At the PBE+U level, VF2 (space group P42/mnm) (+1% biaxial strain in the (001) plane) shows a reciprocal of the direction-averaged inverse hole effective mass of 3.071 m_0, a maximum spin magnetic moment on a single atom of 2.793 μB, an E_strained − E_unstrained of 1.167 meV per atom and a mean in-plane stress (negative in compression) of 1.385 GPa.
At the PBE level, Ga₂TiO₅ (space group C2/c) (uniaxial strain ε = +1.6% along [010]) (remark: doubtful) shows a reciprocal of the direction-averaged inverse hole effective mass of 1.080 m_0.
At the GLLB-SC level, ScTaCl8 (space group P2) (+2.25% shear strain between [010] and [100]) (remark: doubtful) shows a reciprocal of the direction-averaged inverse hole effective mass of 2.298 m_0.
At the PBEsol level, NaAlTe₂ (space group I4/mcm) (remark: doubtful) shows a reciprocal of the direction-averaged inverse hole effective mass of 0.480 m_0.
At the GLLB-SC level, Ga₅Al₃N₈ (space group Cm) (uniaxial strain ε = +1.5% along [001]) shows a reciprocal of the direction-averaged inverse hole effective mass of 0.611 m_0.
At the PBE level, Ga₄Al₂P₃As₃ (space group Cm) (uniaxial strain ε = +2% along [010]) shows a reciprocal of the direction-averaged inverse hole effective mass of 0.196 m_0, an E_strained − E_unstrained of 3.032 meV per atom and a uniaxial stress (tension positive) of 2.232 GPa.
According to r²SCAN, cubic BAs (space group F-43m) (+3.38% [110]/[001] shear strain) has a reciprocal of the direction-averaged inverse hole effective mass of 0.234 m_0, an E_strained − E_unstrained of 7.695 meV per atom and a shear stress σs of 5.318 GPa.
According to r²SCAN, WSeS (space group P-3m1) has a reciprocal of the direction-averaged inverse hole effective mass of 0.683 m_0.
At the rev-vdW-DF2 level, Al₂Ge₄O₁₁ (space group P-1) shows a reciprocal of the direction-averaged inverse hole effective mass of 3.216 m_0.
According to PBEsol, NaLi₃H₈N₄ (space group C2) has a reciprocal of the direction-averaged inverse hole effective mass of 2.835 m_0.
At the r2SCAN+D3(BJ) level, Sb₄S₃Se₃ (space group P2₁/m) (under biaxial strain of -1% in the (001) plane) shows a reciprocal of the direction-averaged inverse hole effective mass of 0.724 m_0, an E_strained − E_unstrained of 1.387 meV per atom and a mean in-plane stress (negative in compression) of -0.818 GPa.
According to PBEsol, SrCaSn2O6 (space group P4/mmm) (remark: doubtful) has a reciprocal of the direction-averaged inverse hole effective mass of 0.983 m_0.
At the revTPSS level, Ga3AlN4 (space group Pm) shows a reciprocal of the direction-averaged inverse hole effective mass of 0.512 m_0.
At the PBEsol level, monoclinic WO₃ (space group P2₁/c) ([010] axis strained by +2%, remaining dimensions unchanged) (remark: doubtful) shows a reciprocal of the direction-averaged inverse hole effective mass of 1.701 m_0.
At the PBE+U level, SrPbTi₂O₆ (space group Pmm2) (remark: doubtful) shows a reciprocal of the direction-averaged inverse hole effective mass of 1.473 m_0.
At the r2SCAN+rVV10 level, Al₂TaNbO₈ (space group Cm) shows a reciprocal of the direction-averaged inverse hole effective mass of 2.825 m_0.
According to r²SCAN, K₅CuS₃ (space group P-62m) (remark: doubtful) has a reciprocal of the direction-averaged inverse hole effective mass of 5.313 m_0.
At the PBE level, HfNb₂GeO₈ (space group Cm) (remark: doubtful) shows a reciprocal of the direction-averaged inverse hole effective mass of 2.911 m_0.
According to PBEsol, InAl₅N₆ (space group Cm) (uniaxial strain ε = -1.5% along [100]) (remark: doubtful) has a reciprocal of the direction-averaged inverse hole effective mass of 0.923 m_0.
At the PBE level, SrNiSi2O6 (space group C2/c) (on the lattice of CaNiSi2O6) (remark: doubtful) shows a reciprocal of the direction-averaged inverse hole effective mass of 8.101 m_0.
At the vdW-DF level, ZrTi₃O₈ (space group Cmmm) (under biaxial strain of -0.8% in the (010) plane) shows a reciprocal of the direction-averaged inverse hole effective mass of 2.593 m_0.
According to PBE, SnGeHf₂O₈ (space group Cmm2) (at 2 GPa) has a reciprocal of the direction-averaged inverse hole effective mass of 1.883 m_0.
At the PBE level, Y₃InGa₃AlN₈ (space group Pm) (uniaxial strain ε = +2% along [001]) shows a reciprocal of the direction-averaged inverse hole effective mass of 2.379 m_0, an E_strained − E_unstrained of 2.225 meV per atom and a uniaxial stress (tension positive) of 2.577 GPa.
According to LDA, Li₂LuCl₅ (space group I4/m) (uniaxial strain ε = -2.25% along [110]) (remark: doubtful) has a reciprocal of the direction-averaged inverse hole effective mass of 1.091 m_0.
According to r²SCAN, MgZn₄O₅ (space group R3m) (under biaxial strain of +1% in the (0001) plane, other dimensions fixed) has a reciprocal of the direction-averaged inverse hole effective mass of 0.696 m_0.
According to LDA, 27R-SiC (under biaxial strain of +3% in the (0001) plane) has a reciprocal of the direction-averaged inverse hole effective mass of 0.541 m_0. Measurements on unstrained SiC (4H, P63mc) find a hole mass of 1 m_e (300 K).
According to PBEsol, SiO₂ (space group Ama2) (under biaxial strain of +2% in the (100) plane, other dimensions fixed) (remark: doubtful) has a reciprocal of the direction-averaged inverse hole effective mass of 3.942 m_0.
At the LDA level, MgLaYO₄ (space group I4mm) (at 6 GPa) (remark: doubtful) shows a reciprocal of the direction-averaged inverse hole effective mass of 1.648 m_0.
According to PBE+D3(BJ), AgCd₂CCl (space group Imma) (Ima2 ordered phase) has a reciprocal of the direction-averaged inverse hole effective mass of 1.129 m_0.
According to LDA, BaSrHfTiO₆ (space group Pmm2) (remark: doubtful) has a reciprocal of the direction-averaged inverse hole effective mass of 1.205 m_0.
At the PBEsol level, rock-salt SrS shows a reciprocal of the direction-averaged inverse hole effective mass of 0.503 m_0.
According to PBE+D3(BJ), AlB₇P₈ (space group P-6m2) has a reciprocal of the direction-averaged inverse hole effective mass of 0.465 m_0.